Relaxed structures from a DFT study of these cases:
- an S vacancy with added 2 H near the interface of amorphous HfO2 on monolayer WS2
- an S vacancy near the interface of amorphous HfO2 on monolayer WS2

They can include metastable forms and reference structures, such as a clean host or a free molecule. Learned potentials proposed many of the starting structures, and made any amorphous part.

A periodic cell (H10Hf46O96S31W16), relaxed in r2SCAN+rVV10:
199
Lattice="12.6808 0 0 0 10.9819 0 0 0 19.6542" pbc="T T T"
S 4.52 1.527 1.384
S 7.728 1.533 1.421
S 1.324 1.543 1.476
S 10.873 1.552 1.53
S 6.048 4.238 1.514
S 2.948 4.289 1.514
S 9.279 4.271 1.51
S 12.427 4.3 1.49
S 1.37 7.04 1.505
S 7.668 7.007 1.486
S 10.861 7.02 1.486
S 4.501 7.05 1.537
S 2.948 9.821 1.483
S 6.113 9.783 1.482
S 9.289 9.79 1.489
S 12.472 9.792 1.483
W 6.127 0.689 2.939
W 2.949 0.768 3
W 7.681 3.321 3.029
W 1.374 8.883 3.047
W 7.679 8.854 3.03
W 10.884 8.861 3.028
W 9.259 0.636 3.05
W 12.447 0.621 3.075
W 4.417 3.218 3.058
W 1.328 3.391 3.05
W 10.861 3.386 3.089
W 2.94 6.109 3.087
W 6.087 6.094 3.062
W 9.257 6.114 3.054
W 12.456 6.125 3.061
W 4.532 8.912 3.054
S 7.608 1.537 4.616
S 1.382 1.576 4.594
S 6.041 4.187 4.59
S 9.232 4.281 4.621
S 12.446 4.312 4.638
S 1.369 7.05 4.634
S 7.667 7.032 4.613
S 10.844 7.036 4.593
S 4.532 7.06 4.621
S 9.271 9.749 4.558
S 12.469 9.753 4.598
S 2.972 9.906 4.588
S 6.098 9.883 4.583
S 10.826 1.53 4.651
S 2.941 4.216 4.654
H 2.218 1.948 6.352
H 8.96 10.124 6.659
H 11.401 7.37 6.776
H 5.081 1.197 7.089
H 9.004 3.415 7.161
O 2.531 2.039 7.282
H 6.303 5.449 7.266
O 11.915 10.642 7.339
O 12.147 7.457 7.393
O 9.147 10.733 7.388
Hf 10.718 1.169 7.501
O 12.094 2.532 7.474
O 6.709 6.273 7.566
O 3.652 6.527 7.649
O 1.582 4.673 7.7
O 5.361 3.782 7.833
O 4.255 9.753 7.933
O 5.18 1.069 8.046
O 8.939 2.85 7.954
O 1.863 9.677 8.001
Hf 3.616 4.646 8.281
Hf 2.935 0.338 8.419
O 11.041 4.922 8.395
O 7.562 8.901 8.514
Hf 12.576 9.214 8.451
Hf 0.977 2.879 8.576
Hf 0.1 5.807 8.586
Hf 6.751 2.677 8.712
Hf 3.254 8.1 8.68
Hf 5.994 10.082 8.859
O 1.308 7.442 9.11
O 7.412 0.638 9.227
O 1.074 1.02 9.318
Hf 7.207 6.935 9.291
O 10.413 0.727 9.425
O 9.145 6.409 9.443
Hf 9.088 10.035 9.414
O 10.696 8.835 9.451
O 2.959 3.118 9.603
O 7.473 4.45 9.591
O 5.302 8.002 9.588
Hf 9.629 4.386 9.659
O 0.593 4.241 10.02
O 3.698 5.491 10.161
O 3.185 0.113 10.35
O 0.456 9.64 10.389
O 5.936 2.523 10.501
O 12.16 6.521 10.459
O 11.117 3.176 10.644
O 3.067 8.218 10.804
O 5.76 10.513 10.766
O 8.516 2.618 10.944
O 8.434 8.507 10.882
Hf 10.197 7.334 10.995
O 6.508 6.185 11.151
Hf 0.877 7.868 11.226
Hf 1.138 0.454 11.265
Hf 10.277 1.536 11.326
O 8.829 10.911 11.312
Hf 7.05 1.026 11.441
O 10.234 5.322 11.439
Hf 4.616 6.888 11.356
Hf 2.907 3.965 11.478
Hf 6.825 4.129 11.617
Hf 12.167 4.678 11.744
Hf 4.048 10.115 11.915
O 1.508 5.439 12.001
O 1.778 2.255 12.106
O 12.014 0.71 12.194
O 11.638 8.226 12.166
O 4.859 4.246 12.286
O 5.26 8.548 12.5
O 2.08 10.203 12.524
Hf 8.237 9.256 12.798
O 4.58 0.602 13.032
O 6.854 2.411 13.04
O 9.276 7.361 13.026
O 8.197 4.636 13.058
O 1.503 7.859 13.083
O 3.748 6.53 13.182
O 7.123 10.848 13.202
O 9.786 1.678 13.297
O 12.301 3.531 13.408
O 9.938 9.802 13.535
O 2.779 3.993 13.693
O 12.173 6.101 13.658
Hf 1.795 6.05 14.045
Hf 11.046 7.915 14.113
Hf 11.154 0.341 14.173
Hf 1.33 2.561 14.188
O 6.019 5.917 14.197
Hf 8.527 2.985 14.336
Hf 8.054 6.253 14.43
Hf 5.041 7.723 14.378
O 7.187 8.278 14.425
Hf 1.6 9.417 14.439
Hf 5.902 0.852 14.504
Hf 4.636 4.443 14.498
O 12.241 9.572 14.566
O 1.716 0.516 14.688
O 3.565 9.075 14.85
O 4.774 2.462 15.149
Hf 11.558 4.748 15.222
O 9.994 6.131 15.164
O 12.435 1.729 15.371
O 0.94 4.537 15.355
O 1.355 7.506 15.42
O 10.183 3.234 15.486
O 7.794 4.498 15.532
O 3.429 5.793 15.509
O 7.516 1.746 15.568
O 5.702 10.25 15.693
O 10.171 0.509 15.834
O 9.934 8.67 15.897
O 2.256 2.57 16.134
O 11.982 6.531 16.429
O 5.239 7.75 16.386
O 7.855 6.886 16.497
O 5.287 4.476 16.601
Hf 1.279 0.695 16.749
Hf 7.085 8.841 16.66
O 1.641 9.644 16.665
Hf 3.904 9.484 16.886
Hf 11.217 2.056 17.079
Hf 4.229 2.434 17.131
O 8.082 10.489 17.145
O 11.821 4.063 17.189
Hf 10.166 7.082 17.151
O 3.342 0.503 17.309
Hf 1.224 3.961 17.337
Hf 0.823 7.704 17.302
O 12.069 0.087 17.414
Hf 7.209 5.032 17.375
Hf 10.252 10.152 17.402
Hf 3.806 5.966 17.494
Hf 7.74 1.504 17.564
O 3.054 7.886 17.811
O 5.798 1.559 17.918
O 1.619 5.9 17.878
O 0.532 2.183 18.027
O 11.59 8.434 17.965
O 7.883 3.394 18.12
O 3.245 3.978 18.061
O 9.755 1.203 18.219
O 5.649 9.344 18.166
O 9.155 5.641 18.258
O 8.922 8.484 18.268
O 5.67 6.025 18.528
H 9.514 4.916 18.786
H 5.843 10.073 18.772
H 8.788 8.316 19.209
H 5.799 6.625 19.274

A periodic cell (H10Hf46O96S31W16, charge +2), relaxed in HSE06+D3(BJ):
199
Lattice="12.6808 0 0 0 10.9819 0 0 0 19.6542" pbc="T T T"
S 4.329 1.436 1.384
S 1.157 1.408 1.477
S 7.489 1.412 1.49
S 2.758 4.178 1.468
S 5.895 4.172 1.464
S 9.097 4.17 1.527
S 12.247 4.174 1.502
S 1.162 6.931 1.484
S 4.319 6.943 1.494
S 7.499 6.938 1.512
S 10.665 6.918 1.507
S 2.741 9.702 1.452
S 5.927 9.708 1.498
S 9.078 9.694 1.544
S 12.253 9.682 1.492
S 10.667 1.435 1.556
W 2.811 0.556 2.972
W 5.839 0.566 3
W 4.327 3.195 2.971
W 1.183 3.257 3.023
W 7.471 3.252 3.03
W 2.754 6.009 3.032
W 5.897 6.007 3.033
W 12.27 6.011 3.046
W 1.173 8.768 3.027
W 4.327 8.793 3.023
W 10.684 8.751 3.049
W 9.061 0.529 3.088
W 12.266 0.502 3.07
W 10.68 3.27 3.088
W 9.073 6.01 3.063
W 7.475 8.767 3.067
S 1.237 1.43 4.543
S 7.395 1.448 4.596
S 10.668 1.429 4.64
S 2.793 4.128 4.557
S 5.864 4.128 4.55
S 9.053 4.173 4.609
S 12.297 4.188 4.6
S 1.189 6.931 4.585
S 4.326 6.948 4.574
S 7.466 6.92 4.606
S 10.673 6.918 4.594
S 9.078 9.646 4.588
S 12.281 9.642 4.586
S 2.78 9.741 4.561
S 5.857 9.745 4.589
H 2.298 1.879 6.285
H 9.077 10.16 6.677
H 11.379 7.42 6.882
O 2.651 2.072 7.166
H 9.067 3.349 7.155
H 4.801 2.812 7.263
O 12.008 10.685 7.277
O 12.218 2.573 7.447
O 12.208 7.512 7.362
O 9.258 10.774 7.394
H 6.456 5.364 7.494
Hf 10.839 1.208 7.575
O 5.288 3.573 7.618
O 3.5 6.769 7.584
O 1.734 4.82 7.714
O 9.044 2.79 7.945
O 4.33 9.802 7.896
O 6.026 6.046 8.012
O 1.945 9.817 8.036
O 5.238 1.066 8.293
Hf 3.756 4.954 8.289
Hf 3.169 0.476 8.425
O 11.072 5.015 8.396
Hf 12.667 9.287 8.44
Hf 1.149 2.968 8.501
O 7.582 8.935 8.489
Hf 0.151 5.871 8.603
Hf 3.24 8.274 8.726
Hf 6.77 2.463 8.777
Hf 6.015 10.162 8.914
O 1.286 7.572 9.124
O 7.558 0.632 9.266
O 1.253 1.164 9.325
O 9.065 6.395 9.414
Hf 7.175 7.038 9.364
O 10.744 8.807 9.412
Hf 9.151 10.028 9.411
O 10.539 0.687 9.461
O 3.102 3.273 9.509
O 7.49 4.321 9.547
Hf 9.659 4.385 9.631
O 5.325 8.129 9.648
O 0.626 4.264 9.957
O 3.733 5.624 10.161
O 3.273 0.129 10.368
O 0.466 9.746 10.383
O 12.229 6.54 10.483
O 6.005 2.486 10.57
O 11.15 3.196 10.625
O 3.083 8.276 10.845
O 5.874 10.552 10.845
O 8.46 8.504 10.856
O 8.587 2.605 10.992
Hf 10.233 7.331 10.954
O 6.532 6.217 11.133
Hf 1.232 0.516 11.239
Hf 0.876 7.972 11.234
Hf 10.363 1.548 11.34
O 8.922 10.893 11.327
O 10.274 5.339 11.379
Hf 4.637 6.979 11.39
Hf 7.164 1.04 11.531
Hf 2.987 3.992 11.459
Hf 6.88 4.138 11.597
Hf 12.227 4.69 11.711
Hf 4.121 10.179 11.948
O 1.57 5.411 11.994
O 1.878 2.31 12.086
O 11.641 8.265 12.129
O 12.11 0.774 12.216
O 4.919 4.285 12.263
O 5.306 8.589 12.536
O 2.136 10.247 12.521
Hf 8.313 9.277 12.798
O 9.32 7.388 13.006
O 4.655 0.645 13.078
O 6.913 2.447 13.074
O 8.237 4.67 13.053
O 1.528 7.884 13.072
O 3.8 6.572 13.2
O 9.851 1.692 13.303
O 7.229 10.877 13.264
O 12.371 3.565 13.389
O 12.221 6.13 13.634
O 10.004 9.82 13.55
O 2.86 4.02 13.689
Hf 1.851 6.072 14.022
Hf 11.098 7.95 14.088
Hf 11.233 0.365 14.166
Hf 1.399 2.597 14.173
O 6.075 5.953 14.211
Hf 8.605 3.028 14.323
Hf 8.113 6.284 14.432
Hf 5.102 7.753 14.401
O 7.249 8.306 14.432
Hf 1.663 9.447 14.427
Hf 5.976 0.892 14.527
Hf 4.699 4.471 14.497
O 12.307 9.592 14.545
O 1.774 0.544 14.69
O 3.626 9.106 14.855
O 4.857 2.504 15.177
Hf 11.628 4.788 15.201
O 10.059 6.184 15.154
O 1.005 4.558 15.331
O 12.508 1.762 15.367
O 1.427 7.53 15.404
O 10.258 3.279 15.471
O 7.875 4.539 15.54
O 3.492 5.811 15.511
O 7.597 1.8 15.572
O 5.768 10.276 15.697
O 10.252 0.544 15.834
O 10.023 8.707 15.902
O 2.331 2.598 16.127
O 12.051 6.543 16.43
O 5.298 7.794 16.415
O 7.913 6.94 16.512
O 5.349 4.518 16.623
Hf 7.137 8.9 16.644
Hf 1.349 0.726 16.739
O 1.707 9.671 16.657
Hf 3.95 9.507 16.882
Hf 11.296 2.09 17.061
Hf 4.295 2.454 17.14
Hf 10.245 7.115 17.142
O 11.899 4.085 17.174
O 8.149 10.525 17.18
O 3.4 0.533 17.327
Hf 1.294 3.987 17.312
Hf 0.894 7.722 17.278
O 12.137 0.13 17.432
Hf 7.265 5.077 17.366
Hf 10.331 10.185 17.376
Hf 7.819 1.56 17.545
Hf 3.865 5.988 17.486
O 3.116 7.915 17.832
O 5.869 1.554 17.933
O 1.696 5.919 17.879
O 0.617 2.219 18.027
O 11.683 8.449 17.965
O 3.314 3.996 18.075
O 9.814 1.276 18.212
O 7.879 3.439 18.174
O 5.707 9.471 18.169
O 9.232 5.659 18.253
O 9.045 8.523 18.285
H 5.881 10.36 18.505
O 5.728 6.074 18.556
H 9.604 4.877 18.665
H 5.9 6.83 19.121
H 8.942 8.391 19.229

A periodic cell (H10Hf46O96S31W16, charge +2), relaxed in HSE06+D3(BJ):
199
Lattice="12.6808 0 0 0 10.9819 0 0 0 19.6542" pbc="T T T"
S 4.334 1.456 1.39
S 1.165 1.426 1.482
S 7.492 1.432 1.491
S 2.767 4.195 1.477
S 5.899 4.189 1.473
S 9.1 4.184 1.528
S 12.255 4.191 1.504
S 1.171 6.946 1.491
S 10.674 6.933 1.505
S 4.326 6.956 1.502
S 7.501 6.95 1.506
S 2.748 9.719 1.457
S 5.929 9.724 1.496
S 9.086 9.712 1.539
S 12.262 9.698 1.493
S 10.674 1.451 1.555
W 2.818 0.572 2.977
W 5.846 0.581 3
W 4.334 3.212 2.982
W 1.189 3.274 3.028
W 7.475 3.269 3.036
W 2.761 6.024 3.042
W 5.906 6.023 3.041
W 12.276 6.027 3.049
W 1.18 8.785 3.032
W 4.333 8.808 3.026
W 10.691 8.766 3.046
W 9.066 0.543 3.085
W 12.271 0.518 3.071
W 10.684 3.286 3.089
W 9.077 6.027 3.058
W 7.483 8.78 3.058
S 1.242 1.446 4.544
S 10.668 1.443 4.636
S 7.403 1.463 4.598
S 2.798 4.141 4.567
S 5.87 4.143 4.565
S 9.059 4.195 4.609
S 12.299 4.204 4.603
S 1.192 6.948 4.592
S 7.479 6.943 4.6
S 10.674 6.934 4.592
S 4.335 6.966 4.583
S 9.082 9.659 4.582
S 12.285 9.658 4.588
S 2.788 9.757 4.565
S 5.87 9.757 4.588
H 2.19 1.897 6.335
H 9.017 10.14 6.689
H 11.291 7.374 6.939
H 5.101 1.264 7.129
O 2.547 2.028 7.227
H 9.055 3.45 7.182
O 11.951 10.655 7.303
O 12.152 2.541 7.418
H 6.347 5.446 7.404
O 12.139 7.481 7.383
O 9.193 10.778 7.386
Hf 10.776 1.185 7.546
O 6.78 6.291 7.578
O 1.643 4.712 7.693
O 3.684 6.567 7.675
O 5.414 3.834 7.842
O 8.982 2.862 7.948
O 4.293 9.808 7.926
O 1.9 9.731 7.979
O 5.211 1.12 8.076
Hf 3.67 4.692 8.333
Hf 2.965 0.382 8.438
O 11.072 4.967 8.378
Hf 12.611 9.241 8.446
O 7.6 8.949 8.519
Hf 1.019 2.922 8.554
Hf 0.137 5.838 8.594
Hf 6.798 2.714 8.739
Hf 3.279 8.161 8.665
Hf 6.024 10.119 8.881
O 1.321 7.508 9.072
O 7.452 0.667 9.238
O 1.118 1.073 9.32
Hf 7.262 6.986 9.305
O 10.482 0.734 9.447
O 10.737 8.859 9.438
Hf 9.13 10.062 9.429
O 9.186 6.442 9.457
O 2.978 3.148 9.589
O 7.537 4.464 9.606
O 5.345 8.056 9.581
Hf 9.687 4.423 9.67
O 0.582 4.272 9.973
O 3.778 5.479 10.207
O 3.216 0.139 10.363
O 0.489 9.69 10.373
O 5.988 2.559 10.519
O 12.232 6.556 10.47
O 11.148 3.204 10.657
O 3.098 8.237 10.768
O 5.794 10.553 10.779
O 8.492 8.538 10.884
O 8.562 2.636 10.961
Hf 10.257 7.361 10.995
O 6.533 6.21 11.136
Hf 0.919 7.932 11.219
Hf 1.182 0.489 11.266
Hf 10.324 1.566 11.345
Hf 4.655 6.951 11.341
O 8.881 10.938 11.318
Hf 7.103 1.056 11.45
O 10.3 5.359 11.432
Hf 3.009 3.951 11.521
Hf 6.886 4.157 11.635
Hf 12.231 4.696 11.749
Hf 4.093 10.173 11.939
O 1.576 5.384 12.006
O 1.846 2.269 12.119
O 12.066 0.746 12.204
O 11.692 8.261 12.16
O 4.941 4.217 12.338
O 5.269 8.58 12.51
O 2.114 10.212 12.511
Hf 8.305 9.289 12.802
O 4.627 0.661 13.037
O 9.333 7.397 13.027
O 6.93 2.429 13.053
O 8.254 4.669 13.074
O 1.57 7.859 13.063
O 3.818 6.525 13.166
O 7.164 10.862 13.19
O 9.847 1.704 13.31
O 12.364 3.552 13.413
O 9.999 9.83 13.545
O 2.853 3.998 13.713
O 12.235 6.12 13.654
Hf 1.856 6.057 14.029
Hf 11.105 7.946 14.1
Hf 11.22 0.364 14.173
Hf 1.39 2.578 14.193
O 6.086 5.942 14.22
Hf 8.601 3.022 14.336
Hf 8.119 6.288 14.445
Hf 5.086 7.729 14.373
O 7.236 8.306 14.419
Hf 1.653 9.426 14.428
Hf 5.968 0.893 14.488
Hf 4.704 4.463 14.508
O 12.302 9.596 14.552
O 1.768 0.525 14.691
O 3.621 9.094 14.84
O 4.852 2.49 15.179
Hf 11.628 4.776 15.222
O 10.065 6.175 15.167
O 12.503 1.744 15.38
O 1.007 4.547 15.352
O 1.401 7.519 15.401
O 10.252 3.267 15.49
O 3.499 5.83 15.502
O 7.582 1.783 15.562
O 7.874 4.537 15.551
O 5.764 10.292 15.678
O 10.24 0.537 15.841
O 10.033 8.698 15.905
O 2.324 2.575 16.14
O 5.293 7.799 16.391
O 12.051 6.517 16.46
O 7.91 6.944 16.514
O 5.346 4.511 16.627
Hf 7.118 8.9 16.623
Hf 1.342 0.706 16.747
O 1.704 9.654 16.656
Hf 3.946 9.493 16.869
Hf 11.289 2.075 17.076
Hf 4.293 2.429 17.142
O 11.897 4.064 17.191
Hf 10.246 7.108 17.154
O 8.142 10.51 17.178
O 3.395 0.515 17.33
Hf 1.292 3.968 17.328
Hf 0.893 7.706 17.287
O 12.13 0.116 17.44
Hf 7.262 5.072 17.372
Hf 10.325 10.174 17.384
Hf 7.811 1.545 17.539
Hf 3.862 5.974 17.486
O 3.116 7.902 17.824
O 5.866 1.54 17.945
O 1.702 5.903 17.886
O 0.614 2.197 18.039
O 11.692 8.44 17.97
O 3.316 3.979 18.074
O 9.803 1.26 18.219
O 7.872 3.427 18.166
O 5.697 9.465 18.154
O 9.226 5.652 18.255
O 9.064 8.519 18.299
H 5.869 10.353 18.494
O 5.722 6.08 18.551
H 9.599 4.87 18.668
H 5.891 6.838 19.114
H 8.967 8.386 19.243

A periodic cell (H10Hf46O96S31W16, charge +1, net moment 1 μB), relaxed in HSE06+D3(BJ):
199
Lattice="12.6808 0 0 0 10.9819 0 0 0 19.6542" pbc="T T T"
S 4.324 1.448 1.391
S 5.946 4.189 1.449
S 2.737 9.679 1.448
S 1.162 1.408 1.508
S 7.478 1.409 1.521
S 2.723 4.182 1.461
S 9.109 4.168 1.547
S 12.25 4.165 1.525
S 1.151 6.929 1.488
S 4.32 6.932 1.482
S 7.517 6.948 1.517
S 10.67 6.918 1.523
S 5.93 9.71 1.51
S 12.251 9.687 1.51
S 10.669 1.437 1.581
S 9.082 9.7 1.562
W 4.354 3.253 2.934
W 2.846 0.494 2.98
W 5.791 0.541 3.027
W 1.189 3.255 3.044
W 7.478 3.259 3.046
W 2.751 6.004 3.023
W 5.91 6.008 3.024
W 1.177 8.76 3.035
W 4.325 8.77 3.018
W 9.059 0.53 3.107
W 12.269 0.501 3.09
W 10.684 3.271 3.114
W 9.079 6.011 3.078
W 12.272 6.008 3.061
W 10.686 8.75 3.065
W 7.475 8.768 3.077
S 1.271 1.405 4.548
S 7.373 1.441 4.608
S 2.82 4.136 4.554
S 5.87 4.145 4.555
S 9.054 4.176 4.629
S 12.306 4.188 4.62
S 1.198 6.925 4.59
S 4.33 6.931 4.564
S 7.464 6.921 4.612
S 10.678 6.918 4.611
S 9.074 9.645 4.601
S 12.289 9.638 4.598
S 2.795 9.706 4.582
S 5.839 9.723 4.607
S 10.668 1.427 4.666
H 2.293 1.881 6.282
H 9.059 10.165 6.662
H 11.435 7.425 6.813
H 9.041 3.345 7.142
O 2.639 2.07 7.171
H 4.808 2.829 7.216
O 12.015 10.695 7.297
H 6.434 5.44 7.373
O 12.219 7.514 7.365
O 9.259 10.757 7.395
Hf 10.828 1.208 7.548
O 12.201 2.581 7.471
O 5.285 3.574 7.615
O 3.496 6.765 7.585
O 1.727 4.816 7.717
O 9.026 2.799 7.943
O 4.329 9.799 7.901
O 6.035 6.057 7.989
O 1.946 9.812 8.047
O 5.235 1.063 8.292
Hf 3.746 4.947 8.274
Hf 3.17 0.474 8.418
O 11.072 5.014 8.402
Hf 12.669 9.286 8.44
Hf 1.143 2.962 8.5
O 7.581 8.93 8.491
Hf 0.148 5.87 8.597
Hf 3.242 8.269 8.727
Hf 6.765 2.467 8.764
Hf 6.016 10.161 8.907
O 1.289 7.564 9.132
O 7.554 0.635 9.26
O 1.254 1.162 9.329
Hf 7.171 7.029 9.35
O 10.52 0.698 9.448
O 9.065 6.395 9.412
O 10.746 8.811 9.418
Hf 9.152 10.029 9.404
O 3.101 3.274 9.511
O 7.485 4.326 9.55
Hf 9.654 4.384 9.626
O 5.324 8.123 9.648
O 0.634 4.263 9.964
O 3.732 5.627 10.15
O 3.275 0.131 10.366
O 0.471 9.741 10.388
O 12.223 6.538 10.478
O 6.005 2.486 10.563
O 11.149 3.199 10.624
O 3.086 8.276 10.848
O 5.877 10.549 10.839
O 8.462 8.506 10.857
O 8.586 2.607 10.988
Hf 10.23 7.333 10.952
O 6.533 6.217 11.127
Hf 1.235 0.515 11.239
Hf 0.876 7.963 11.234
Hf 10.361 1.547 11.328
O 8.918 10.895 11.323
Hf 2.976 4.002 11.45
O 10.269 5.34 11.378
Hf 4.639 6.974 11.388
Hf 7.162 1.042 11.524
Hf 6.876 4.138 11.592
Hf 12.223 4.693 11.705
Hf 4.123 10.177 11.942
O 1.566 5.431 11.99
O 1.877 2.313 12.085
O 11.642 8.261 12.127
O 12.108 0.776 12.206
O 4.912 4.294 12.252
O 5.309 8.588 12.531
O 2.143 10.253 12.523
Hf 8.311 9.279 12.795
O 8.236 4.672 13.048
O 9.32 7.39 13.005
O 4.661 0.642 13.072
O 6.911 2.449 13.069
O 1.53 7.891 13.073
O 3.798 6.576 13.199
O 9.851 1.695 13.295
O 7.231 10.881 13.261
O 12.374 3.573 13.384
O 10.004 9.822 13.543
O 12.222 6.137 13.639
O 2.854 4.03 13.684
Hf 1.848 6.079 14.024
Hf 11.096 7.954 14.088
Hf 11.232 0.371 14.16
Hf 1.398 2.603 14.171
O 6.074 5.956 14.201
Hf 8.603 3.03 14.32
Hf 8.113 6.286 14.43
Hf 5.103 7.758 14.399
O 7.25 8.307 14.429
Hf 1.663 9.452 14.428
Hf 5.977 0.894 14.528
Hf 4.695 4.48 14.495
O 12.306 9.599 14.536
O 1.773 0.55 14.685
O 3.625 9.107 14.853
O 4.852 2.507 15.166
Hf 11.627 4.793 15.204
O 10.06 6.188 15.153
O 1.005 4.565 15.332
O 12.505 1.768 15.357
O 1.416 7.536 15.405
O 10.258 3.282 15.463
O 7.874 4.542 15.532
O 3.49 5.82 15.509
O 7.598 1.801 15.57
O 5.767 10.274 15.692
O 10.252 0.547 15.825
O 10.027 8.707 15.896
O 2.328 2.604 16.121
O 12.049 6.542 16.441
O 5.298 7.796 16.41
O 7.917 6.939 16.506
O 5.351 4.524 16.606
Hf 1.35 0.731 16.736
Hf 7.136 8.896 16.654
O 1.706 9.677 16.653
Hf 3.953 9.512 16.882
Hf 11.296 2.091 17.058
Hf 4.295 2.462 17.133
Hf 10.244 7.121 17.147
O 11.898 4.085 17.17
O 8.149 10.526 17.16
O 3.402 0.538 17.312
Hf 1.294 3.992 17.315
Hf 0.894 7.727 17.284
O 12.139 0.132 17.415
Hf 7.272 5.076 17.366
Hf 10.33 10.19 17.374
Hf 7.817 1.556 17.55
Hf 3.868 5.995 17.489
O 3.112 7.919 17.818
O 5.868 1.568 17.914
O 1.697 5.925 17.872
O 0.613 2.219 18.015
O 11.679 8.459 17.958
O 3.315 4.005 18.06
O 9.818 1.263 18.203
O 7.9 3.437 18.15
O 9.228 5.665 18.25
O 5.705 9.457 18.165
O 9.037 8.532 18.279
O 5.734 6.059 18.538
H 5.879 10.316 18.569
H 9.591 4.91 18.718
H 5.896 6.704 19.232
H 8.932 8.429 19.227
